First-principles data

[r2SCAN+rVV10] β-Si₃N₄(0001) functionalized with NH₂ at 6.0/nm² and NH at 6.0/nm², band of the symmetric N-H stretch of weakly hydrogen-bonded NH2 bonded to Si (one mode per cell) at the reacting site after the step N-H* + N-Hf(NH2)3* → (N)2Hf(NH2)2* + NH3 (earlier: HfCl4 binds at N-H and loses Cl as HCl, then NH3 replaces the grafted group's Cl with NH2, releasing HCl (three times)), 1.5 nm² per periodic cell (remark: such values missed their lab check in r2SCAN+rVV10; the product may have lower forms; rough for a hydrogen-bonded group): anharmonicity-corrected wavenumber (Morse model) = 3353 cm⁻¹